When the point defect Sn_Nb in Ba4Nb2O9 [P6_3/m, hexagonal] (1 out of 4) is calculated with DFT (r2SCAN), the calculated largest eigenvalue gap in the neighborhood of the Fermi level is 4.089 eV and the calculated energy gap between occupied and unoccupied states is 0.000 eV. When the point defect Mn_Cu in BaCu2O2 [I4_1/amd, tetragonal] (1 out of 12) is calculated with r²SCAN+rVV10, the calculated largest eigenvalue gap in the neighborhood of the Fermi level is 0.616 eV and the calculated energy gap between occupied and unoccupied states is 0.446 eV.